compound & case & theory & remark & result \\
\hline
bare GaN (10-10) substrate & surface Ga atom (bonded to 3 N, and to O of the adsorbate; 0.1 Å below the adsorbate-free surface's top heavy atom) beside intact adsorbed hexafluoroacetylacetone (enol), 1.01 nm⁻² coverage & r2SCAN ΔSCF on r2SCAN+rVV10 geometries & its lab check passed, but had no case like this; at best metastable, as a reacted form is lower & ΔBE(Ga 2p3/2) vs. the substrate peak 0.45 eV; initial-state contribution to the Ga 2p3/2 core-level shift relative to the substrate peak 0.19 eV; final-state term of ΔE_B(Ga 2p3/2) relative to the substrate peak 0.26 eV \\
bare β-Ga2O3(010) & surface Ga atom (bonded to 5 O; 1.7 Å below the adsorbate-free surface's top heavy atom) beside the adsorbed product of the step TiCl4 → TiCl3* + Cl*, coverage 0.73 per nm² & PBEsol ΔSCF on r2SCAN+rVV10 geometries & its lab check passed, but had no case like this; the surface is metastable, as it has a lower form; the product may have lower forms & ΔBE(Ga 2p3/2) vs. the substrate peak 0.72 eV \\
bare amorphous InGaZnO4 & surface Ga atom (bonded to 3 O, and to N of the adsorbate; 1.1 Å below the adsorbate-free surface's top heavy atom) beside the adsorbed product of the step Hf(NMe2)3* → Hf(NMe2)2* + NMe2* (earlier: Hf(NMe2)4 dissociates at its bond to NMe2), coverage 0.86 per nm² & r2SCAN ΔSCF on r2SCAN+rVV10 geometries & its lab check passed, but had no case like this; one small patch, and a learned potential made the glass; the product may have lower forms & ΔBE(Ga 2p3/2) vs. the substrate peak -0.01 eV; initial-state contribution to the Ga 2p3/2 core-level shift relative to the substrate peak -0.17 eV; final-state term of ΔE_B(Ga 2p3/2) relative to the substrate peak 0.16 eV \\